## CCHC(CC)CHCHCC(ads) → CCHCCHCHCC(ads) + C2(ads) on O-covered Ru(0001), initial O coverage 7.9 atoms nm⁻², supercell area of 1.02 nm²
rev-vdW-DF2 results
remark: the layer rearranges into a higher form than its reference, and a lower one may exist
C–C distance at the transition state (breaking bond): 2.10 Å
TS imaginary mode frequency with a frozen slab (absolute value): 196 cm^-1
q_Bader(ads) at the TS: -1.41 e
ZPE correction to Ea,fwd: -0.07 eV